Computed values

PBEsol gives NaGeNO (space group Pca21) (remark: doubtful) a shortest center-to-vertex distance in the Ge coordination polyhedron of 1.751 Å. PBEsol gives Ge5SSe2Te2 (space group Cm, no. 8) a shortest center-to-vertex distance in the Ge coordination polyhedron of 2.503 Å and a maximum distance from Ge to its first-shell neighbors of 3.101 Å. PBEsol gives clinopyroxene MgGeO3 (space group C2/c) (+3.6% uniaxial strain along [001]) (remark: doubtful) a shortest center-to-vertex distance in the Ge coordination polyhedron of 1.718 Å. PBE gives Si8C7Ge (space group Pm, no. 6) a shortest center-to-vertex distance in the Ge coordination polyhedron of 2.210 Å and a maximum distance from Ge to its first-shell neighbors of 2.258 Å. PBE predicts that GeSi2N4 (space group Cc, no. 9) has a shortest center-to-vertex distance in the Ge coordination polyhedron of 1.834 Å and a maximum distance from Ge to its first-shell neighbors of 1.862 Å. PBEsol gives NiPtGeSi (space group P2_1, no. 4) a shortest center-to-vertex distance in the Ge coordination polyhedron of 2.475 Å and a maximum distance from Ge to its first-shell neighbors of 2.923 Å. PBE gives SnGeTe2 (space group Pm) a shortest center-to-vertex distance in the Ge coordination polyhedron of 2.836 Å and a maximum distance from Ge to its first-shell neighbors of 2.881 Å. rev-vdW-DF2 predicts that Ge4S2SeTe (space group Pm, no. 6) has a shortest center-to-vertex distance in the Ge coordination polyhedron of 2.412 Å and a maximum distance from Ge to its first-shell neighbors of 2.621 Å. PBEsol gives GeSi5C5Sn (space group Pm) a shortest center-to-vertex distance in the Ge coordination polyhedron of 2.211 Å and a maximum distance from Ge to its first-shell neighbors of 2.474 Å. rev-vdW-DF2 predicts that Ge2SSe (space group P2_1/m, no. 11) has a shortest center-to-vertex distance in the Ge coordination polyhedron of 2.448 Å and a maximum distance from Ge to its first-shell neighbors of 2.595 Å. r2SCAN predicts that Pd3Pt2NiGe3 (palladium platinum nickel germanide) (space group Pm, no. 6) has a shortest center-to-vertex distance in the Ge coordination polyhedron of 2.370 Å and a maximum distance from Ge to its first-shell neighbors of 2.874 Å. r2SCAN gives Sn2Ge3SSe4 (space group Cm, no. 8) a shortest center-to-vertex distance in the Ge coordination polyhedron of 2.429 Å and a maximum distance from Ge to its first-shell neighbors of 3.426 Å. r2SCAN gives Mo2SiGe3 (space group Pm, no. 6) a shortest center-to-vertex distance in the Ge coordination polyhedron of 2.497 Å and a maximum distance from Ge to its first-shell neighbors of 3.078 Å. r2SCAN gives Sn3GeSi2N8 (space group Pm) a shortest center-to-vertex distance in the Ge coordination polyhedron of 1.828 Å and a maximum distance from Ge to its first-shell neighbors of 1.882 Å. PBE gives Ge2Bi2Te5 (space group Cm) a shortest center-to-vertex distance in the Ge coordination polyhedron of 2.746 Å and a maximum distance from Ge to its first-shell neighbors of 3.428 Å. r2SCAN predicts that NiPdGeSi (space group Pm, no. 6) has a shortest center-to-vertex distance in the Ge coordination polyhedron of 2.369 Å and a maximum distance from Ge to its first-shell neighbors of 2.814 Å.